DFT-PBEsol predicts that Zn2CdHg3Te6 in Cm has an energy relative to the composition-weighted average of ZnHgTe2 and CdHgTe2 in their Cm forms of 6.832 meV per atom.